Calculated properties

CuPt-ordered GaAlAs2 (R3m) (-2.25% uniaxial strain along [0001], other dimensions held) was studied in SevenNet-l3i5 (machine-learned potential), where its wavenumber of the lowest-lying optical phonon at the Brillouin zone centre (negative if imaginary) equals 65.52 cm⁻¹.

Within PBE+D3(BJ), SnWS2Se2 (P3m1, #156) is found to have a DOS within ~0.2 eV of EF of 0.238 states/eV per atom.

Within DFT (LDA), NaMgGa8 (C2/m) (remark: doubtful) is found to have a DOS within ~0.2 eV of EF of 0.255 states/eV per atom.

Pb2Ag2CTe (P-6m2, #187) (in the unit cell of Ba2Ag2CTe) was studied in DFT (LDA), where its DOS within ~0.2 eV of EF equals 0.373 states/eV per atom.

LuSbPNF2 (Pm) (+2.4% biaxial strain in the (010) plane) was studied in DFT-PBE, where its cell volume per atom equals 19.0 Å3/atom.

AuMn (Pm-3m) (on the lattice of NiMn) was studied in DFT-PBEsol, where its largest on-site spin moment equals 3.026 μB. Experimentally, unstrained AuMn (distorted CsCl type, P4/mmm) has an ordered moment of 3.5 μB (for Mn).

Within DFT-PBEsol, HfTa5C6 (P-3m1, #164) (uniaxially strained by -2.4% along [0001]) is found to have an average lateral strain of 0.640 %.

Y3ScIn4Al4N12 (P3m1, #156) was studied in DFT-PBEsol, where its calculated band-gap energy equals 1.51 eV.

Within DFT-PBEsol, WTi3O8 (C222) is found to have a largest on-site spin moment of 0.326 μB.

Ba8Sb4OH2 (I4/mmm) (+2.4% biaxial strain in the (001) plane, other dimensions held) was studied in PET-OMat-S (machine-learned potential), where its energy relative to the unstrained structure equals 9.329 meV per atom and its half-trace of the in-plane stress tensor (compression negative) equals 1.637 GPa.

Within DFT (LDA), Sn2ZnO3 (Cmme, #67) is found to have a cell volume per atom of 16.8 Å3/atom.

Within DFT-PBEsol, ZrMoN2 (P-3m1, #164) is found to have a cell volume per atom of 10.8 Å3/atom.